Computed values

With GGA-PBEsol, we obtain for Nb2VFe3Ir3Ni3 (#2) (remark: doubtful) a volume of 12.7 Å³/atom.

With HSE06+D3(BJ), we obtain for Fe3CoS4 (#121) a volume of 14.6 Å³/atom.

Calculations on TaSi3Ge4 (#160) with HSE yield a volume of 22.2 Å³/atom.

Calculations on LaEr2NC2 (#164) with HSE yield a volume of 16.8 Å³/atom.